Computed values

With SCAN, we obtain for neutral Ta on the Hf site in HfTaSi [Pnma] (24-atom cell) a density of electronic states g(E) within roughly 0.4 eV on either side of the Fermi level of 0.419 states/eV per atom.

With PBEsol+SOC, we obtain for a Ge dopant on an As site in Nb3As [Pm-3n] (25% Ge) a density of electronic states g(E) within roughly 0.4 eV on either side of the Fermi level of 0.849 states/eV per atom.

With r2SCAN, we obtain for the neutral Al vacancy in Ni3Cu3Al2 [P-4m2] (32-atom cell) a density of electronic states g(E) within roughly 0.4 eV on either side of the Fermi level of 0.385 states/eV per atom.

Calculations on a Bi dopant on a Hf site in HfZr3N4 [Cmmm] (1 in 4) with PBEsol yield a density of electronic states g(E) within roughly 0.4 eV on either side of the Fermi level of 0.317 states/eV per atom.